Simulation summary

Formula & Space group & System & Functional & VBM depth below vacuum [eV] \\
\hline
ferroelectric LiNbO$_3$(11$\bar{2}$0) surface & - & 10.3 Å film & DFT-PBEsol & 6.99 \\
Cd$_2$HgS$_2$Se(11$\bar{2}$0) surface & #156 & 4.3 Å film & HSE06@PBE & 6.39 \\
HfMoO$_5$(010) surface & #8 & 3.8 Å film & DFT (r2SCAN) & 7.06 \\
Sn3GeSe8 & P-3m1 & sheet, 2 layers & r2SCAN+rVV10 & 6.17 \\
ordered In$_{0.5}$Ga$_{0.5}$Sb$_{0.5}$As$_{0.5}$(11$\bar{2}$0) surface & #160 & 8.6 Å film & PBE+D3(BJ) & 4.70 \\
CdI2-type SnSe$_2$ & - & isolated sheet, 1 layer & r2SCAN+rVV10 & 6.29 \\
MgPbSSe(11$\bar{2}$0) surface & #160 & 8.1 Å film & DFT-PBE & 5.17 \\
hexagonal Na3Bi & P63/mmc & (0001) surface, 9.6 Å film & DFT-PBEsol & 2.85 \\